- underdense amorphous InGaZnO4 of density 4.75 g/cm³, Zn atom (bonded to 3 O; 3.25 Å from the defect) at an O vacancy holding one H (charge +1; as H on metal; the missing O was bonded to 2 In and 1 Zn; nearest metals In at 1.7 Å, In at 2.4 Å, Ga at 3.1 Å, Zn at 3.3 Å and In at 3.6 Å): DFT-r2SCAN (remark: such values missed their lab check; a learned potential made the glass) nuclear quadrupole coupling constant C_Q of ⁶⁷Zn 56.7 MHz, electric-field-gradient (EFG) asymmetry η 0.34